First-principles data

| formula | case | method | remark | initial-state ΔBE(Zn 1s) vs. the Zn mean in the defect-free film [eV] | change in the atom's initial-state Zn 1s binding energy on introducing the defect [eV] |
|---|---|---|---|---|---|
| amorphous InGaZnO4 of low density (4.75 g/cm³) | Zn atom (bonded to 4 O; 3.09 Å from the defect) at interstitial H (charge -1; as a hydroxyl; nearest metals Ga at 2.4 Å, In at 2.5 Å, Zn at 2.7 Å, In at 2.9 Å and In at 3.0 Å) | DFT-r2SCAN | not checked against measurements; a learned potential made the glass; metals trap two of the electrons, and in HSE06 such forms are almost never as stable as charge +1; without the cell's charged background, about 0.2 eV higher per unit of positive charge; with the core hole its sign may differ | -0.54 | -0.67 |